DFT results

The (110) facet of Y5Ga3 (C2/m, no. 12) (terminated by Y over Y and Y and, on the other side, terminated by Y2Ga2 over Y) was studied in r²SCAN, where its mean surface energy equals 1.17 J/m² and its mean tensile surface stress averaged over directions equals 0.6 N/m.
Within r²SCAN, the (111) facet of Heusler Co2ZrAl (terminated by Co over Al and, on the other side, terminated by Zr over Co) is found to have a mean surface energy of 2.50 J/m² and a mean tensile surface stress averaged over directions of 3.1 N/m.
Within r²SCAN, the (11-20) facet of Y3NiAl3Ge2 (P-62m, no. 189) (terminated by Al over 2 Y and, on the other side, terminated by 2 Al over NiGe2) is found to have a mean surface energy of 1.24 J/m² and a mean tensile surface stress averaged over directions of 0.9 N/m.
The (101) facet of V7Ga (I4/mmm, no. 139) (terminated by V over V, V, V, V, V and V and, on the other side, terminated by Ga over V) was studied in r²SCAN, where its mean surface energy equals 2.53 J/m² and its mean tensile surface stress averaged over directions equals 1.3 N/m.
Within r²SCAN, the (110) facet of Sc2TiRh5B2 (P4/mbm, no. 127) (terminated by B over 2 Rh (out of ScRh2) and 2 Ti and, on the other side, terminated by Sc (out of ScRh2) over 2 Rh, Sc2Rh2B2, 2 Rh, B, ScRh2 and 2 Ti) is found to have a mean surface energy of 2.55 J/m² and a mean tensile surface stress averaged over directions of 2.7 N/m.
The (210) facet of ScHf3N4 (Pm-3m, no. 221) (terminated by a half layer of Hf2N2 over ScHfN2) was studied in r²SCAN, where its mean surface energy equals 2.46 J/m² and its mean tensile surface stress averaged over directions equals 2.1 N/m.
The (001) surface of Y2MgFeC (P4/mmm) (ending in Y2C over MgFe and, on the other side, ending in MgFe over Y2C) was studied in r²SCAN, where its mean surface energy equals 1.44 J/m² and its mean tensile surface stress averaged over directions equals 2.2 N/m.
The (100) surface of Y3Au2Al (P4/mmm) (ending in Au2Al over 3 Y and, on the other side, ending in 3 Y over Au2Al) was studied in r²SCAN, where its mean surface energy equals 1.42 J/m² and its mean tensile surface stress averaged over directions equals 0.7 N/m.
Within r²SCAN+U, the (11-1) facet of MnO(SO4) (C2/c, no. 15) (terminated by O over O and O and, on the other side, terminated by O over Mn) is found to have a mean surface energy of 0.38 J/m² and a mean tensile surface stress averaged over directions of -0.7 N/m.
Within r²SCAN, the (001) facet of Ru7IrO16 (Immm, no. 71) (terminated by Ru2O4 over Ru2O4 and Ru2O4 and, on the other side, terminated by RuIrO4 over Ru2O4) is found to have a mean surface energy of 2.19 J/m² and a mean tensile surface stress averaged over directions of -0.8 N/m.
The (001) facet of BaMnSb2 (I4/mmm, no. 139) (terminated by 2 Sb over Ba and, on the other side, terminated by Ba over Sb) was studied in r²SCAN+rVV10, where its mean surface energy equals 1.13 J/m² and its mean tensile surface stress averaged over directions equals 0.9 N/m.
The (110) facet of AgMg2AlTe4 (I-42m, no. 121) (terminated by AgAlTe2 over Te and, on the other side, terminated by Te over 2 Mg) was studied in r²SCAN+rVV10, where its mean surface energy equals 0.46 J/m², its empty surface states below conduction bottom equals 0.14 eV and its mean tensile surface stress averaged over directions equals 0.4 N/m.